Calculated properties

Compound & Symmetry & Method & Density of states within about 0.4 eV of the Fermi level [states/eV per atom] \\
\hline
Ag3Cu5 & Cmmm & HISS & 0.229 \\